DFT results

the Bethe-Salpeter equation (on r2SCAN's bands) predicts that KAlSi₃O₈ in Cm has a binding energy of the lowest singlet exciton by the Bethe-Salpeter equation of 1.141 eV, a height of the first bright exciton above the lowest singlet of 410 meV, a separation of the lowest singlet from the first that isn't dark of 34 meV, a total oscillator strength of the first bright exciton of 0.12 per nm³, a best-polarised oscillator strength of the first bright exciton of 0.4 per nm³ and a height of the lowest singlet exciton above the lowest triplet of 115.0 meV.